First-principles data

[DFT (r2SCAN)] BaAgZn2Ga (space group Imm2), at 2 GPa: lowest zone-center optical phonon frequency (negative if imaginary) = 42.01 cm^-1